Simulation summary

rhombohedral Hg₅S₂Se₂Te (space group #160)
functional: PET-OMat-S+D3(BJ) (machine-learned potential)
lowest optical phonon at the zone centre (negative if imaginary): 12.94 cm⁻¹

monoclinic KAgO₂ (space group #12)
functional: PBEsol+D3
remark: doubtful: it relaxed to a cell whose proportions differ from the given one's by over 8%
lowest optical phonon at the zone centre (negative if imaginary): 114.7 cm⁻¹

orthorhombic VRuAgAu (space group #47)
functional: r2SCAN meta-GGA
remark: doubtful
lowest optical phonon at the zone centre (negative if imaginary): 92.11 cm⁻¹

tetragonal Hf₂Ge (space group #140), +0.5% strain applied along the [110] axis
functional: HSE06 hybrid DFT
lowest optical phonon at the zone centre (negative if imaginary): 78.28 cm⁻¹